Simulation summary

r2SCAN+rVV10 gives WOCl4 (I4) a spontaneous polarisation of 27.1 μC cm⁻², an upper-bound estimate of the polarization reversal barrier Eb of 17.6 meV per atom, a polar well depth ΔE per atom (upper bound) of 17.6 meV per atom, an upper bound on the ideal switching field of 7.3 MV/cm and an E_nonpolar − E_polar of 17.6 meV per atom.